DFT results

Formula	System	Functional	Remark	Infrared intensity per cell for polarization perpendicular to the surface [km/mol]
α-cristobalite SiO2(101) surface with 4.9 single silanol groups per nm²	band of the antisymmetric C-H stretch of CH2 bonded to C and O (one mode per cell) at the reacting site after the step O-H* + SiMe3(OEt) → O-SiMe2(OEt)* + CH4, 1.6 nm² supercell	r2SCAN+rVV10	not checked against measurements; the product may have lower forms	0.0